Computed values

* TaW$_{2}$ZrSeS$_{7}$ (Pm): MACE-MPA-0 (machine-learned potential) (remark: doubtful: it includes the strain energy of another functional's geometry) energy of mixing ΔE$_{mix}$ (reference states: TaW$_{2}$ZrS$_{8}$ and TaW$_{2}$ZrSe$_{8}$, both in space group Pmm2) 0.131 meV/atom